Computed values

Task: estimate the rev-vdW-DF2 result for an ordered monolayer of the alkene C20H40 (C-H* + R-CH=CH2 → C-CH2CH2R*, R = octadecyl) on fully H-terminated diamond (111), i.e. one H atop each top-layer C (5.21 × 10¹⁴ molecules/cm², 2 per cell).
Answer: number of gauche bonds in the tails 0 per cell, mean number of bonds to the surface 1 per molecule and mean bond length from the molecule's C to the surface's C 1.58 Å

Q: What does r²SCAN+rVV10 give for a ferroelectric Pca2_1 Hf0.5Zr0.5O2(001) film sandwiched between O-terminated RuO2(100) electrodes under short-circuit conditions (8 cation planes thick, ordered alloy, rutile RuO2 strained to fit the film, abrupt single-domain model, polarization counted from cubic fluorite, with 1/2 O added and 1/2 H added for each outermost cation at its top interface, polarized away from the top interface, planes counted from the interface that the polarization points away from) (remark: not checked against measurements; the film became distorted at an interface)?
A: The density of states at the Fermi level in cation plane 1 is 0.031 per eV per cation, the density of states at the Fermi level in cation plane 2 is 0.0020 per eV per cation, the density of states at the Fermi level in cation plane 3 is 0.00025 per eV per cation, the density of states at the Fermi level in cation plane 4 is 2.1e-05 per eV per cation, the density of states at the Fermi level in cation plane 5 is 1.8e-05 per eV per cation and the density of states at the Fermi level in cation plane 6 is 0.00017 per eV per cation.

Q: What does r2SCAN give for an additional B atom in a-W2N (in one cell, at the highest saddle of the easiest endless path, with nearby atoms W 2.03, W 2.11, N 2.31, W 2.41, W 2.53 Å away) (remark: a learned potential made the glass; no mode is imaginary here, as the unstable one also moves the host)?
A: The vibrational frequency of B in the fixed host (lowest of three modes) is 216 cm⁻¹, the vibrational frequency of B in the fixed host (middle of three modes) is 345 cm⁻¹ and the vibrational frequency of B in the fixed host (highest of three modes) is 865 cm⁻¹.

Q: What does PBEsol give for the Ni-Sn compound Ni3Sn4 (No. 12) (Ni3Sn4-type structure, axes b < c < a, β = 105°, in shear on (001) along [010], other stresses relaxed)?
A: The true shear stress (at 18.4% shear strain) is 9.32 GPa, the true shear stress (at 18.8% shear strain) is 4.85 GPa, the true shear stress (at 19.2% shear strain) is 3.86 GPa and the true shear stress (at 21% shear strain) is 2.42 GPa.

Task: estimate the DD-PBE0 on HSE06 geometries result for a manganese-on-gallium substitution next to a tin-on-gallium substitution (Mn(Ga)–Sn(Ga)) in hexagonal GaN (charge 0, spin 5/2, about C1 symmetry, nucleus: Mn with 4 N at 2.05 to 2.09 Å, part of the defect and with the most spin) (remark: transition-metal guests' couplings missed their lab check; the orbital term is left out, and may be large).
Answer: isotropic ⁵⁵Mn hyperfine coupling a -102 MHz and axial ⁵⁵Mn hyperfine coupling b (A∥ = a + 2b) -0.61 MHz

Q: What does RPBE//r²SCAN+rVV10 give for the reaction HF(g) → F(surface) + 1/2 H2(g) on F-covered Nb(110) at a coverage of 3.3 F atoms/nm², starting from the clean surface (surface unit cell of 0.92 nm²) (remark: r2SCAN+rVV10 missed its lab check)?
A: The mean reaction energy (from zero up to this coverage) is -1.70 eV.

Task: estimate the r²SCAN-D4/SMD//B3LYP-D4 result for the aqueous oxidation of the Si-Si bond of SiH3-SiH3 (a cluster model of silicon) by H2O2 with HCl (stepwise oxidation mechanism, with 3 additional explicit waters, etchant as a preformed complex at 1 M) (remark: this method missed its lab check).
Answer: Gibbs energy of the reactant complex relative to the separated reactants (25 °C) 33.8 kJ/mol, Gibbs energy of the intermediate relative to the separated reactants (adduct, 25 °C) 127.7 kJ/mol and Gibbs energy of the product complex relative to the separated reactants (25 °C) -465.8 kJ/mol

Q: What does G0W0@ωB97X-D3(BJ)//ωB97X-D3(BJ) give for gaseous RuClBr2 (name: dibromochlororuthenium) (remark: not checked against measurements)?
A: The binding energy of occupied level 7 (counted from the highest, with levels of like energy grouped) is 11.1 eV, the binding energy of occupied level 8 (counted from the highest, with levels of like energy grouped) is 11.6 eV, the binding energy of occupied level 9 (counted from the highest, with levels of like energy grouped) is 12.0 eV, the binding energy of occupied level 10 (counted from the highest, with levels of like energy grouped) is 12.1 eV, the binding energy of occupied level 11 (counted from the highest, with levels of like energy grouped) is 12.2 eV and the binding energy of occupied level 12 (counted from the highest, with levels of like energy grouped) is 12.3 eV.

Q: What does PBEsol ΔSCF on r²SCAN+rVV10 geometries give for a Zn atom (in C2H5Zn; bonded to C, and to 2 Cl of the surface) of reacted ZnEt2 (split into C2H5ClZn (with Cl from the slab, on Cl) and C2H5 (on Ge)) on Si0.5Ge0.5(100)-(2×1), with one Cl on each dimer atom (coverage 0.82 per nm²) (remark: its lab check passed, but had no case like this; one random arrangement of the alloy; its calibration, in a metal, may not carry over; other products may be lower)?
A: The core-level Zn 2p3/2 binding energy (from the vacuum level of the adsorbate-free surface, calibrated to one measured line) is 1027.81 eV.

Task: estimate the r²SCAN with half a core hole result for the O atom (of those within 4 Å) whose 1s level changes most at an O vacancy (charge +2) in amorphous oxide with a metal composition of In:Ga:Zn = 1:2:1 (remark: such values missed their lab check; a learned potential made the glass; some sites aren't minima in HSE06; some sites include a lasting rearrangement of the glass).
Answer: centroid of the O K-edge absorption (over 528 to 548 eV, with 1 eV broadening, calibrated to ZnO's measured peak, mean over the 3 sites where it's bonded to 1 In and 2 Ga) 538.71 eV, centroid of the O K-edge absorption (over 528 to 548 eV, with 1 eV broadening, calibrated to ZnO's measured peak, mean over the 4 sites where it's bonded to 1 In, 2 Ga and 1 Zn) 538.71 eV, shift of the onset of the O K-edge absorption (relative to the same atom without the defect, mean over 34 sites) -0.25 eV, shift of the onset of the O K-edge absorption (relative to the same atom without the defect, lowest of 34 sites) -1.58 eV, shift of the onset of the O K-edge absorption (relative to the same atom without the defect, highest of 34 sites) 0.65 eV and scatter (1σ) of the shift of the onset of the O K-edge absorption (over 34 sites) 0.47 eV

Task: estimate the B3LYP-D4/C-PCM result for Si–Si acid hydrolysis of SiH(SiH3)F-SiH3 (silicon cluster model, aqueous, with H3O⁺) (3 additional explicit H₂O, etchant at 1 mol L⁻¹, associative reaction path) (remark: this method missed its lab check; probably too high, as the hydronium must stay beside the bond).
Answer: Gibbs energy rise at 25 °C (between the two points that set ωB97M-V's barrier) 173.2 kJ/mol

Q: What does r²SCAN+rVV10 give for the antipolar Pbca phase of HfO2 with Gd substituted on 6.25% of the cation sites and 1.56% of the O sites vacant for charge compensation (Hf30Gd2O63 SQS supercell, one configuration, matched to the polar phase's (001) plane at -3% biaxial strain, own lowest-energy orientation)?
A: The volume per cation site is 32.93 Å³ and the mean in-plane stress (positive if tensile) is -4.3 GPa.

Q: What does RPBE give for RuAl(110)/SiO2(0001) coincidence interface (α-quartz, O-terminated), P on Ru site (one solute atom per 1.26 nm², with SiO2 strained 1.1% and -1% to fit a 10:6 surface-cell match at 0° rotation) (remark: not checked against measurements; an idealized interface, with no sites tried inside the SiO2; the partner has distorted; the host has moments that may be an artifact; the interface was relaxed in a higher electronic state)?
A: The segregation energy from a substitutional site in bulk RuAl (negative if bound) (most stable site) is -3.15 eV.

Q: What does LAK on r²SCAN geometries give for a Ga atom (with a share of the trapped electrons; neighbours O at 1.93, 1.97, 2.04 and 2.25 Å; nearest metal Ga at 2.38 Å; 4.48 Å from the defect) at interstitial H (charge -1; as a hydroxyl; nearest metals Ga at 2.1 Å, Ga at 2.3 Å, In at 2.4 Å, Zn at 2.7 Å and Zn at 3.2 Å) in amorphous In-Ga-Zn oxide (In:Ga:Zn = 2:3:1) (remark: such values missed their lab check; a learned potential made the glass; the structure isn't a minimum in HSE06; metals trap two of the electrons, and in HSE06 such forms are almost never as stable as charge +1)?
A: The quadrupole coupling C_Q of ⁷¹Ga is -14.5 MHz and the field-gradient asymmetry η is 0.80.

Q: What does r²SCAN+rVV10 give for Al2O3 (amorphous, initially bare) after HCl adsorption to a surface coverage of 5.4 per square nanometer (surface unit cell of 1.11 nm²) (remark: a rebuilt layer, which a real surface needn't reach; one patch of a glass that a learned potential made)?
A: The number of broken back bonds in the cell is 7.

Task: estimate the rev-vdW-DF2//r²SCAN+rVV10 result for the ligand transfer F* + BCl3 → Cl* + BFCl2, which hands Cl to a top Zr atom (originally bonded to 5 F and 3 O; already with 1 Cl in place of as many F) on fluorine-terminated m-ZrO2(-111) with a F surface density of 18.0 nm⁻² (surface unit cell of 1.33 nm²) (remark: r2SCAN+rVV10 missed its lab check on barriers; a lower path may exist; a surface atom is also pulled from its site; the starting surface has a lower form; the surface is metastable, as it has a lower form).
Answer: activation barrier (from the adsorbed state) 0.79 eV, transition-state energy (relative to the separated reactants) 0.45 eV, reverse barrier (from the adsorbed products) 0.62 eV and overall barrier (largest rise from any state to a later one, desorption included) 0.79 eV

Task: estimate the harmonic transition-state theory on optB88-vdW//rev-vdW-DF2 result for the formation of Hhfac* and OH* from hfac* and H2O* on Rh(100) (Hhfac: hexafluoroacetylacetone (enol), hfac: hexafluoroacetylacetonate) (remark: the same calculation in rev-vdW-DF2 missed its lab check on barriers).
Answer: log10 of the backward rate constant in s⁻¹ (300 °C, per site at unit coverages) 10.2

Q: What does PBEsol on HSE06 geometries give for a molybdenum-on-indium substitution next to a fluorine interstitial (Mo(In)–F(i)) in bixbyite In2O3 (No. 206) (charge +1, spin 1/2, on the In site with 6 O at a mean 2.19 Å, about C1 symmetry, nucleus: F with 1 Mo at 2.07 Å, 2 In at 2.21 to 2.37 Å and 2 O at 2.30 to 2.36 Å, part of the defect, 2.07 Å from the atom with the most spin) (remark: in a test radical the isotropic part was over 25% off the all-electron value)?
A: The isotropic ¹⁹F hyperfine coupling a is 8.77 MHz and the axial ¹⁹F hyperfine coupling b (A∥ = a + 2b) is 21.0 MHz.

Task: estimate the optB88-vdW//rev-vdW-DF2 result for MoO2Br2(ads) → MoO2Br(ads) + Br(ads) on Mo3Si(110) (Si termination, H precoverage 14.8 nm⁻²) (1.35 nm² surface supercell) (remark: the same calculation in rev-vdW-DF2 missed its lab check on clean surfaces' barriers; the barrier may be too high, as the path starts above the reactants' lowest state; the layer rearranges into a higher form than its reference, and a lower one may exist).
Answer: energy of the transition state relative to the gas-phase reactant -1.42 eV and energy of the transition state less that on the clean surface, both relative to the gas 1.44 eV

Q: What does RPBE//r²SCAN+rVV10 give for the reaction HfH2* + F* + H2(g) → HfH3* + HF(g) at the added Hf atom (originally bonded to 6 F) on HfF4(100) + 1 HfF4 unit (surface unit cell of 1.52 nm²) (remark: not checked against measurements)?
A: The reaction energy of the ligand's uptake is 1.71 eV.

Task: estimate the PBEsol on HSE06 geometries result for substitutional gold next to a lithium interstitial (Au(Si)–Li(i)) in c-Si (charge -1, spin 1/2, about C1 symmetry, nucleus: Si with 4 Si at 2.35 to 2.37 Å, 5.88 Å from the atom with the most spin) (remark: the isotropic part lacks core polarization).
Answer: isotropic ²⁹Si hyperfine coupling a -17.6 MHz and axial ²⁹Si hyperfine coupling b (A∥ = a + 2b) -3.12 MHz

Task: estimate the HSE06 result for gallium vacancy in the vicinity of the interface between a pseudomorphic Al0.5Ga0.5N layer and GaN(0001) (d = 4.2 Å from interface 2 into GaN, (000-1) N-face of GaN abutting Al0.5Ga0.5N, NN: 4 N) (remark: one site in one model).
Answer: net spin moment (charge state -3) 0.00 μB and shortest distance across the vacancy, N-N (charge state -3) 3.49 Å

Task: estimate the binary-encounter-Bethe (BEB) theory on G0W0 levels//ωB97X-D3(BJ) result for gaseous SbBr2 (name: antimony dibromide) (remark: this method missed its lab check).
Answer: peak total electron-impact ionization cross section 13.7 Å²

Task: estimate the HSE06 ΔSCF on r²SCAN geometries result for a Zn atom (neighbours O at 1.93, 2.01 and 2.04 Å; H at 1.64 Å; nearest metal Zn at 2.92 Å; 1.64 Å from the defect) at an O vacancy holding two H (charge +2; as one H on metal and a hydroxyl; the missing O was bonded to 4 Zn; nearest metals Zn at 1.8 Å, Zn at 2.1 Å, Zn at 2.7 Å, Zn at 2.9 Å and Ga at 3.5 Å) in amorphous oxide with a metal composition of In:Ga:Zn = 1:3:6 (remark: not checked against measurements; a learned potential made the glass; without the cell's charged background, about 0.2 eV higher per unit of positive charge).
Answer: core-level Zn 2p binding-energy shift (relative to its element's mean in the defect-free film) 0.31 eV